DFT results

Formula & Space group & Case & Theory & Mean electronic dielectric constant ε∞ & n∞ (orientational average) \\
\hline
LuSeH & P-6m2, No. 187 & - & DFT (PBEsol) & 9.676 & 3.111 \\
Ga4CO4 & I-4, No. 82 & +1% [110] uniaxial strain & r2SCAN+D3(BJ) & 4.092 & 2.023 \\